First-principles data

When spinel ZnMn2O4 is calculated with HSE06 with independent particles, at long wavelengths, the long-wavelength birefringence in the independent-particle approximation with HSE06 bands is 0.248 and the long-wavelength refractive index (HSE06-IPA) is 2.05. Experiment gives ZnMn2O4 (I41/amd) a refractive index of 2.1 (hetaerolite, at 589 nm, along c).

When Li2ZnSnTe4 [I-42m] is calculated with HSE06 with independent particles, at long wavelengths, the long-wavelength birefringence in the independent-particle approximation with HSE06 bands is 0.019 and the long-wavelength refractive index (HSE06-IPA) is 2.60.

When MgZrO3 [R3c, no. 161] is calculated with HSE06 with independent particles, at long wavelengths, the long-wavelength birefringence in the independent-particle approximation with HSE06 bands is 0.048 and the long-wavelength refractive index (HSE06-IPA) is 1.91.

When calcite-type FeBO3 [R-3c] is calculated with HSE06 with independent particles, at long wavelengths, the long-wavelength birefringence in the independent-particle approximation with HSE06 bands is 0.050 and the long-wavelength refractive index (HSE06-IPA) is 1.99. In experiments on it, the refractive index is 2.1 (calcite type, single crystal, at 525 nm).

We ran HSE06 with independent particles, at long wavelengths on spinel HgCr2O4 and found that its long-wavelength birefringence in the independent-particle approximation with HSE06 bands is 0.000 and its long-wavelength refractive index (HSE06-IPA) is 2.16.

We ran HSE06 with independent particles, at long wavelengths on huntite-type GdCr3(BO3)4 and found that its long-wavelength birefringence in the independent-particle approximation with HSE06 bands is 0.069 and its long-wavelength refractive index (HSE06-IPA) is 1.87.

We ran HSE06 with independent particles, at long wavelengths on YMoF6 [R-3] and found that its long-wavelength birefringence in the independent-particle approximation with HSE06 bands is 0.002 and its long-wavelength refractive index (HSE06-IPA) is 1.44.

When Rb2VF5 [P4/mmm, no. 123] is calculated with HSE06 with independent particles, at long wavelengths, the long-wavelength birefringence in the independent-particle approximation with HSE06 bands is 0.027 and the long-wavelength refractive index (HSE06-IPA) is 1.42.

We ran HSE06 with independent particles, at long wavelengths on In2TeS2 [I4_1md, no. 109] and found that its long-wavelength birefringence in the independent-particle approximation with HSE06 bands is 0.065 and its long-wavelength refractive index (HSE06-IPA) is 2.37.

We ran HSE06 with independent particles, at long wavelengths on Sr2VO4 [Fd-3m, no. 227] and found that its long-wavelength birefringence in the independent-particle approximation with HSE06 bands is 0.001 and its long-wavelength refractive index (HSE06-IPA) is 1.88.

When Ti3Sn2O10 [Cmm2, no. 35] is calculated with HSE06 with independent particles, at long wavelengths, the long-wavelength birefringence in the independent-particle approximation with HSE06 bands is 0.144 and the long-wavelength refractive index (HSE06-IPA) is 2.16.

We ran HSE06 with independent particles, at long wavelengths on Ti3Sn7O20 [Cmmm] and found that its long-wavelength birefringence in the independent-particle approximation with HSE06 bands is 0.115 and its long-wavelength refractive index (HSE06-IPA) is 2.03.

We ran HSE06 with independent particles, at long wavelengths on Li3YS3 [R-3] and found that its long-wavelength birefringence in the independent-particle approximation with HSE06 bands is 0.016 and its long-wavelength refractive index (HSE06-IPA) is 2.09.

We ran HSE06 with independent particles, at long wavelengths on elpasolite Cs2NaMoCl6 and found that its long-wavelength birefringence in the independent-particle approximation with HSE06 bands is 0.001 and its long-wavelength refractive index (HSE06-IPA) is 1.73.

We ran HSE06 with independent particles, at long wavelengths on Ba2AmZrO6 [P4/mmm, no. 123] and found that its long-wavelength birefringence in the independent-particle approximation with HSE06 bands is 0.051 and its long-wavelength refractive index (HSE06-IPA) is 2.04.

When Gd2H4S [R-3m, no. 166] is calculated with HSE06 with independent particles, at long wavelengths, the long-wavelength birefringence in the independent-particle approximation with HSE06 bands is 0.153 and the long-wavelength refractive index (HSE06-IPA) is 2.54.